First-principles data

## wurtzite GaN [P63mc], Mn on Ga's site next to a vacancy of N, charge +1, spin 2, about Cs symmetry, nucleus: Ga with 4 N at 1.94 to 1.96 Å, 3.13 Å from the atom with the most spin, mean of 2 alike
PBEsol on HSE06 geometries results
remark: the isotropic part lacks core polarization
isotropic ⁶⁹Ga hyperfine coupling a: 20.7 MHz
axial ⁶⁹Ga hyperfine coupling b (A∥ = a + 2b): 1.35 MHz

## zinc blende gallium(III) arsenide, platinum interstitial defect (Ptᵢ), charge +1, spin 1/2, about C1 symmetry, nucleus: Ga with 3 As at 2.40 to 2.57 Å and 1 Pt at 2.43 Å, 3.0 Å from the atom with the most spin
DD-PBE0 on HSE06 geometries results
remark: the isotropic part lacks core polarization
isotropic ⁶⁹Ga hyperfine coupling a: 54.1 MHz
axial ⁶⁹Ga hyperfine coupling b (A∥ = a + 2b): 5.11 MHz

## 3C-gallium(III) phosphide, zinc-magnesium pair (ZnGa–MgGa), charge -1, spin 1/2, about Cs symmetry, nucleus: Ga with 4 P at 2.32 to 2.37 Å, 2.32 Å from the atom with the most spin, mean of 2 alike
r²SCAN on HSE06 geometries results
remark: probably depends on the cell's size; the isotropic part lacks core polarization; in a test radical the isotropic part was over 25% off the all-electron value
isotropic ⁶⁹Ga hyperfine coupling a: -34.7 MHz
axial ⁶⁹Ga hyperfine coupling b (A∥ = a + 2b): -1.21 MHz

## β-gallia, tantalum substituting for gallium (TaGa), charge +1, spin 1/2, on the Ga site with 6 O at a mean 2.00 Å, about Cs symmetry, nucleus: Ga with 4 O at 1.82 to 1.89 Å, 3.49 Å from the atom with the most spin, mean of 2 alike
DFT-HSE06 results
remark: sensitive to the k-mesh; rough, as it's sensitive to the k-mesh; the isotropic part lacks core polarization
isotropic ⁶⁹Ga hyperfine coupling a: 11.0 MHz
axial ⁶⁹Ga hyperfine coupling b (A∥ = a + 2b): 0.58 MHz

## IGZO (InGaZnO₄) [P2/m], vanadium substituting for gallium, Ga and Zn ordered in rows, charge 0, spin 1, about Cs symmetry, nucleus: Ga with 5 O at 1.87 to 2.15 Å, 3.09 Å from the atom with the most spin
DD-PBE0 on HSE06 geometries results
remark: the isotropic part lacks core polarization
isotropic ⁶⁹Ga hyperfine coupling a: 47.7 MHz
axial ⁶⁹Ga hyperfine coupling b (A∥ = a + 2b): 1.20 MHz

## wurtzite aluminum nitride [P6₃mc], vacancy-gallium pair (VAl–GaAl), charge 0, spin 3/2, about Cs symmetry, nucleus: Ga with 4 N at 1.92 to 1.95 Å, part of the defect, 3.75 Å from the atom with the most spin
DFT-HSE06 results
remark: the isotropic part lacks core polarization
isotropic ⁶⁹Ga hyperfine coupling a: -26.7 MHz
axial ⁶⁹Ga hyperfine coupling b (A∥ = a + 2b): 1.05 MHz

## HfZrO4 [Pc], Al on Zr's site next to Ga on Hf's site, polar orthorhombic phase, Hf and Zr in alternate (001) planes, charge -1, spin 1/2, about C1 symmetry, nucleus: Ga with 5 O at 1.92 to 2.12 Å, part of the defect, 2.31 Å from the atom with the most spin
DFT-HSE06 results
remark: this charge is never the stable one; the isotropic part lacks core polarization
isotropic ⁶⁹Ga hyperfine coupling a: -22.3 MHz
axial ⁶⁹Ga hyperfine coupling b (A∥ = a + 2b): -0.25 MHz